First-principles data

HSE06 gives Ir on Al's site in alpha-Al2O3 [R-3c] (net spin 3 μB at charge +3 and 2 μB at charge +2) a configuration coordinate displacement ΔQ for the +3/+2 transition of 1.02 amu^½ Å and a largest atom displacement on changing charge state, +3/+2 of 0.09 Å.
PBEsol predicts that a superlattice of alternating rutile TiO2 and SnO2 layers in the (001) orientation (3 and 3 cation planes in turn, stress-free, space group Amm2, the ideal rutile cell's axes a ≤ b, single domain at 0 K and fixed strain) (remark: the same calculation in r2SCAN+rVV10 missed its lab check; the cell is polar, so this may be a frozen ferroelectric's response; undoped rutile TiO2 comes out much too soft) has a lowest principal static k-value of 25.7, a principal static dielectric constant ε_2 (ε_1 ≤ ε_2 ≤ ε_3) of 42.9 and a largest principal component of the total (electronic + ionic) static dielectric tensor of 121.